Computed values

compound & case & functional & remark & mean length of the bonds involved in the stretch [angstrom] \\
\hline
a-SiO$_{2}$ with 4.1 surface OH sites per nm² & band of the O-H stretch of hydrogen-bonded OH bonded to Si (one mode per cell) at the reacting site before the step O-H* + O-Hf(NEtMe)3* → (O)2Hf(NEtMe)2* + HNEtMe (earlier: Hf(NEtMe)4 binds at O-H and loses NEtMe as HNEtMe), A$_{cell}$ = 1.5 nm² & rev-vdW-DF2 & one small patch, and a learned potential made the glass & 1.006 \\
H/Si(001)-(2×1) (fully covered apart from the reacting sites) & band of the Si-H stretch of SiH2 bonded to C and Ge (2 modes per cell) at the reacting site after the step SiH3CH3(g) → SiH2CH3* + H* (at the two atoms of one dimer (bare Ge and bare Ge)), A$_{cell}$ = 2.4 nm² & DFT (PBEsol) & the product may have lower forms & 1.502 \\
β-Si3N4(0001) with 6.0 NH2 and 6.0 NH per nm² & band of the symmetric N-H stretch of weakly hydrogen-bonded NH2 bonded to Si (9 modes per cell), 1.5 nm² cell & rev-vdW-DF2 & - & 1.021 \\
otherwise H-passivated (110) surface of Ge & band of the Si-C stretch of CH3 bonded to Si (mixed with the wag of SiH2 bonded to C and Ge; one mode per cell) at the reacting site after the step SiH3CH3(g) → SiH2CH3* + H* (at two bonded surface atoms (bare Ge and bare Ge)), A$_{cell}$ = 1.4 nm² & rev-vdW-DF2 & the product may have lower forms & 1.883 \\
hydroxylated α-Al$_{2}$O$_{3}$(0001) slab bearing 15.3 bridging OH per square nanometer of surface & band of the O-H stretch of OH bonded to two Al (the lower in wavenumber of 2 such; 4 modes per cell) at the reacting site before the step O-H* + MoOCl4 → O-MoOCl3* + HCl, A$_{cell}$ = 1.4 nm² & DFT (PBEsol) & - & 0.973 \\